First-principles data

| Crystal | Space group | Case | Functional | Remark | Result |
|---|---|---|---|---|---|
| Mo1 Ru1 Ti1 V1 | #216 | at the lattice parameters of TiVMoCo | r2SCAN meta-GGA | - | electron-phonon coupling strength λ 0.533; mean free path le of conduction electrons at 300 K 6.502 nm |
| Al1 C2 Nb2 Ti1 | #194 | - | PET-MAD-S 1.6 (machine-learned potential) | - | Voigt–Reuss–Hill shear modulus 136.2 GPa; E_VRH 328.6 GPa; C11 366.1 GPa; C12 98.79 GPa; C13 113.8 GPa; C33 297.1 GPa |
| Hg1 Mg2 O5 Zn2 | #160 | - | r2SCAN meta-GGA | - | hole effective mass (harmonic mean over directions) 0.568 m_e |
| Hg1 Mg3 O4 | #12 | - | DFT-LDA | - | CBM effective mass 0.25 m_e |
| Ge1 Mg1 O4 Sn2 | #107 | - | mBJ | doubtful | CBM effective mass 0.85 m_e |
| CrB4 (chromium tetraboride) | #71 | (001) plane strained biaxially by +1.6%, remaining dimensions unchanged | r2SCAN meta-GGA | - | mean nearest-neighbour distance 1.803 angstrom; minimum first-shell coordination distance d_min of B 1.732 angstrom; maximum distance from B to its first-shell neighbors 1.890 angstrom |
| Ir5 Nb1 | #65 | - | DFT (PBEsol) | - | D(E) averaged from about 0.2 eV below to about 0.2 eV above EF 0.613 states/eV per atom; Voigt–Reuss–Hill shear modulus 216.9 GPa; E_VRH 540.2 GPa; ν (Hill average) 0.245; aggregate compressional wave velocity VP 5.644 km/s; transverse wave speed cT in a polycrystalline solid 3.280 km/s |
| C2 Mo3 N3 Ta2 | #156 | - | r2SCAN meta-GGA | - | a-axis length 2.921 angstrom; c-axis lattice parameter 14.22 angstrom; ρ_calc 11.31 g cm⁻³; mean nearest-neighbour distance 2.184 angstrom |
| TiSi3O8 | P-4 | - | DFT (PBEsol) | without LO-TO splitting | maximum zone-center phonon frequency (no LO-TO splitting) 1154 cm-1 |
| Bi1 Ga1 Mg2 O6 | #146 | -3% biaxial strain parallel to (10-10) | HSE06 hybrid DFT | - | volume 10.5 Å³ per atom |
| Fe2Al3Ga | C2 | - | r2SCAN+rVV10 | - | hole effective mass (harmonic mean over directions) 0.278 m_e; ΔE_mix vs. Fddd FeAl2 and Fddd FeGa2 -7.332 meV per atom |
| Pb5SSe2Te2 | R-3m | - | HSE06 hybrid DFT | - | theoretical lowest direct bandgap 0.869 eV |